First-principles data

Formula, Symmetry, Case, Theory, Remark, Result
ordered Cd0.75Hg0.25S, #38, -, WC, -, hole mass (harmonic mean over directions) 0.207 m_e
ordered Rb0.5Na0.5Mg0.75Cd0.25Bi, #42, -, DFT-r2SCAN, doubtful, hole mass (harmonic mean over directions) 0.439 m_e
InGeTe3, #148, "nanosheet, number of layers: 2", rVV10, -, hole mass (harmonic mean over directions) 0.231 m_e
CaSbO4, #2, -, TASK, doubtful, hole mass (harmonic mean over directions) 8.876 m_e
ordered Mg0.2Cd0.6Hg0.2Se0.2Te0.8, #1, -, TASK, -, hole mass (harmonic mean over directions) 0.325 m_e
ordered Ca3Si0.5Ge0.5N3, #146, -, DFT-r2SCAN, -, hole mass (harmonic mean over directions) 1.138 m_e; shear modulus (Hill average) 58.30 GPa; Young's modulus (Hill average) 142.9 GPa; energy of mixing from Ca3GeN3 and Ca3SiN3 in the R-3 structure -6.635 meV/atom; Poisson's ratio (Hill average) 0.225; longitudinal speed of sound in a polycrystal 7.183 km/s
Al2S3, #36, -, optB88-vdW, -, hole mass (harmonic mean over directions) 0.930 m_e
Fr2Pd3Te4, #69, -, MS0, doubtful, hole mass (harmonic mean over directions) 0.714 m_e